Computed values

We ran DFT-PBE on GeSiO4 (space group C2) and found that its electron band mass is 0.59 m_0.
When zabuyelite (Li2CO3) (space group C2/c) (-2.25% biaxial strain in the (100) plane, other dimensions held) is calculated with GLLB-SC, the electron band mass is 2.69 m_0.
When titanium(IV) oxide (space group Fd-3m) is calculated with DFT-PBEsol, the electron band mass is 0.94 m_0. As measured, TiO2 (anatase, I41/amd) has an electron mass of 1 m_e (smallest effective mass, slightly oxygen-deficient).
We ran PBE+D3 on Mg2GeSiN4 (space group P21) (-1% biaxial strain in the (010) plane) and found that its electron band mass is 0.31 m_0.
We ran AM05 on MgCd2SSe2 (space group Imm2) and found that its electron band mass is 0.14 m_0.
When Na2PtO3 (space group Fddd) (-2% biaxial strain in the (001) plane) is calculated with WC, the electron band mass is 1.78 m_0.
When Sr2MgB2O6 (space group C2/m) (+0.75% biaxial strain in the (010) plane) is calculated with WC, the electron band mass is 0.46 m_0.
When YTaO4 (space group Pmn21) is calculated with DFT-PBE, the electron band mass is 0.98 m_0.